| Crystal | Space group | Case | Method | Remark | Result |
|---|---|---|---|---|---|
| a-SiO$_2$ slab with 4.1 surface OH per nm² | - | reaction O-H* + Ru(cymene)(chd) → O-Ru(cymene)(chd·H)* (Ru(cymene)(chd) = (1,3-cyclohexadiene)(p-cymene)ruthenium) at a full inhibitor layer of (dimethylamino)trimethylsilane (bound by SiMe3(NMe2) + H* → SiC3H9* + C2H7N; 2.8 per nm²), 1.45 nm² cell, gas at 10 Pa | transition-state theory on ωB97M-V//r2SCAN+rVV10 | not checked against measurements; a spectator ligand has slipped on or left its metal; one patch of a glass that a learned potential made; the slab has a lower form; with estimated vibrations | k$_B$ T² d ln k/dT for the reaction from the adsorbed state at 250 °C 3.32 eV; lg(k/s⁻¹) for the reaction starting from the adsorbed state, 250 °C -20.0; log10(k$_{rev}$/s⁻¹) at 250 °C 2.0; log10 of forward reaction events per site per second at 250 °C, disregarding the reverse reaction -27.6 |
| InGaZnO$_4$ | P2/m, #10 | Si$_{Ga}$-V$_{Ga}$ associate, Ga and Zn ordered in rows, charge -1, spin 1/2, about C1 symmetry, nucleus: In with 6 O at 2.09 to 2.29 Å, 4.83 Å from the atom with the most spin | r2SCAN on HSE06 geometries | this charge is never the stable one; the isotropic part lacks core polarization | Fermi contact hyperfine parameter a of ¹¹⁵In -24.7 MHz; axial component of the ¹¹⁵In hyperfine tensor, (A∥ − a$_{iso}$)/2 0.61 MHz |